First-principles data

| Compound | Case | Functional | Remark | Result |
|---|---|---|---|---|
| OH-terminated α-cristobalite SiO₂(101), 4.9 single SiOH/nm² | reaction O-AlMe2* + O3 → O-AlMe(CH2-OOOH)* (oxidant's insertion; following O-H* + AlMe3 → O-AlMe2* + CH4; the grafted Al is bonded to one O and one OH of the surface), in-plane supercell area 1.63 nm² | transition-state theory on rev-vdW-DF2//r2SCAN+rVV10 | not checked against measurements; a lower path may exist; one determinant describes ozone poorly | log10(k/s⁻¹) from the adsorbed state at 300 °C 5.3; log10(k/s⁻¹) from the adsorbed state at 400 °C 6.3 |
| clean Si(001)-(2×1) terraces separated by rebonded SB steps | reaction GeH4(g) → GeH3* + H* (dissociative adsorption) at two neighbouring rebonded atoms at a step's foot (bare Si and bare Si), in-plane supercell area 4.73 nm² | transition-state theory on r2SCAN+rVV10 | this method missed its lab check on barriers; other bonds change too; the steps were kept buckled, though a level form with spins is lower in some methods | log10(k/s⁻¹) from the adsorbed state at 400 °C 10.6; log10(k/s⁻¹) from the adsorbed state at 600 °C 10.9; log10(k/s⁻¹) from the adsorbed state at 800 °C 11.1; log10(k/s⁻¹) from the adsorbed state at 1000 °C 11.3 |
| otherwise uncovered silicon (001) surface with 2×1 periodicity | reaction H* + H* → H2(g) (recombinative desorption) at facing atoms of two dimer rows (Ge-H and Ge-H), in-plane supercell area 2.36 nm² | transition-state theory on r2SCAN+rVV10 | this method missed its lab check on barriers; a bare dimer is flat rather than buckled in some state; a state with two lone dangling bonds may have a lower, spin-polarized form | log10 of the rate constant in s⁻¹ at 400 °C -0.5; log10 of the rate constant in s⁻¹ at 600 °C 2.8; log10 of the rate constant in s⁻¹ at 800 °C 4.8; log10 of the rate constant in s⁻¹ at 1000 °C 6.2 |